tetragonal perovskite barium titanate by PBE+U => theoretical band-gap energy 2.0 eV [expt.: band gap = 3.2 eV (tetragonal, approximate)]
Sn2ZnCdO6 (R3, rhombohedral) by HSE06@PBE => theoretical band-gap energy 2.9 eV
WSeTe (P-6m2, hexagonal) by GW (G0W0 from PBE) => theoretical band-gap energy 1.0 eV
calcite-type gallium borate, -1.5% [1-100] uniaxial strain by GW (G0W0 from PBE) => theoretical band-gap energy 6.6 eV
IrFeCTe (Pmn21) by PBE => theoretical band-gap energy 0.0 eV
GaAuO2 (P4/mmm, tetragonal), constrained to the AuInO2 lattice by r2SCAN => theoretical band-gap energy 0.0 eV
BiSbTe3, atomically thin sheet by PBEsol => theoretical band-gap energy 0.4 eV
AlGa2As2Sb (Imm2, orthorhombic), [100] axis strained by +2.25%, remaining dimensions unchanged by PBE0@PBE => theoretical band-gap energy 1.5 eV